Simulation summary

Co [P63/mmc], cleavage through a sheet of V on Co sites in the (0001) plane, 4.78 V per nm² or 1 per 4 primitive cells of the plane, neutral cell, cut between atomic planes 1.98 Å apart
functional: PBEsol
remark: not checked against measurements
rigid ΔW_sep per V atom (doped minus pure crystal): 0.23 eV
critical cleavage stress σc for rigid separation: 36.5 GPa
relative change in peak traction with respect to the pure crystal: 0.4 %

Cu [Fm-3m], cleavage through a sheet of V on Cu sites in the (111) plane, 4.52 V per nm² or 1 per 4 primitive cells of the plane, neutral cell, cut between atomic planes 2.06 Å apart
functional: r2SCAN+rVV10 on r2SCAN geometries
remark: not checked against measurements
rigid ΔW_sep per V atom (doped minus pure crystal): 0.15 eV
maximum traction under rigid separation (estimated at the r2SCAN peak-traction opening): 24.9 GPa
peak traction change Δσ_max/σ_max,0 relative to the pure crystal (estimated at the r²SCAN peak opening): 3.5 %